{"formula": "tetragonal V₂BaO₂F₈", "sg": "I4̄2d", "xc": "HSE06", "formation energy [eV atom⁻¹]": -3.11}
{"formula": "tetragonal Zn₄Mn₄Ba₃As₄Te₅", "sg": "P4̄m2", "xc": "r²SCAN", "formation energy [eV atom⁻¹]": -0.91}
{"formula": "tetragonal Al₈Fe₄Sc", "sg": "I4/mmm", "xc": "r²SCAN", "formation energy [eV atom⁻¹]": -0.37}
{"formula": "tetragonal Zn₂GeO₃", "sg": "P4/nmm", "xc": "r²SCAN", "formation energy [eV atom⁻¹]": -1.26}
{"formula": "In5AlO4", "sg": "P-3m1", "xc": "r²SCAN", "formation energy [eV atom⁻¹]": -1.57}
{"formula": "monoclinic WNaSi₂", "sg": "P2₁/m", "xc": "r²SCAN", "formation energy [eV atom⁻¹]": -0.18}
{"formula": "rhombohedral BaAs₂O₆", "sg": "R3", "xc": "r²SCAN", "formation energy [eV atom⁻¹]": -1.76}
{"formula": "orthorhombic Cu₂CaO₃", "sg": "Cmmm", "xc": "r2SCAN+U+rVV10", "formation energy [eV atom⁻¹]": -1.62}
{"formula": "tetragonal Sn₂MgY₃", "sg": "P4/mmm", "xc": "r²SCAN", "formation energy [eV atom⁻¹]": -0.69}
{"formula": "trigonal Cd₂SeI₂", "sg": "P3̄m1", "xc": "r2SCAN+D4", "formation energy [eV atom⁻¹]": -0.69}
{"formula": "orthorhombic CoMnAsF", "sg": "Pmm2", "xc": "r2SCAN+rVV10", "formation energy [eV atom⁻¹]": -1.19}
{"formula": "monoclinic Be₂MgH₆", "sg": "C2/c", "xc": "r2SCANh", "formation energy [eV atom⁻¹]": -0.14}
{"formula": "orthorhombic Mg₃Sr₂O₅", "sg": "Pmmn", "xc": "r²SCAN", "formation energy [eV atom⁻¹]": -2.90}
{"formula": "orthorhombic WMnMg₂N₄", "sg": "Pmn2₁", "xc": "HSE06", "formation energy [eV atom⁻¹]": -0.79}
{"formula": "hexagonal RuAg₃Cl₆", "sg": "P6₃/m", "xc": "r2SCAN+rVV10", "formation energy [eV atom⁻¹]": -0.72}
{"formula": "monoclinic TiAl₂O₅", "sg": "C2/c", "case": "treated as non-magnetic", "xc": "r²SCAN", "formation energy [eV atom⁻¹]": -3.26, "experimental value": "TiAl2O5 (Cmcm): formation enthalpy = -2607 kJ/mol (298 K)"}
{"formula": "orthorhombic Fe₂LaSiC", "sg": "Cmcm", "xc": "r²SCAN", "formation energy [eV atom⁻¹]": -0.29}
{"formula": "monoclinic VO", "sg": "C2/m", "xc": "r2SCAN+U", "formation energy [eV atom⁻¹]": -2.10, "experimental value": "VO (Fm-3m): formation enthalpy = -430.95 kJ/mol (298 K)"}
{"formula": "SbO(AsO4)", "sg": "C2/c", "xc": "r2SCAN+rVV10", "formation energy [eV atom⁻¹]": -1.43}
{"formula": "tetragonal Al₂Co", "sg": "I4/mmm", "xc": "r²SCAN", "formation energy [eV atom⁻¹]": -0.26}
{"formula": "Ba2Sb2Te5", "sg": "Pbam", "xc": "r²SCAN", "formation energy [eV atom⁻¹]": -1.01}
{"formula": "triclinic IrBiYO₅", "sg": "P1̄", "xc": "r2SCAN+rVV10", "formation energy [eV atom⁻¹]": -2.01}
{"formula": "cubic MgCu₂O₄", "sg": "Fd3̄m", "xc": "r²SCAN", "formation energy [eV atom⁻¹]": -1.27}
{"formula": "cubic SnGa₆HgAs₈", "sg": "F4̄3m", "xc": "r2SCAN+rVV10", "formation energy [eV atom⁻¹]": -0.30}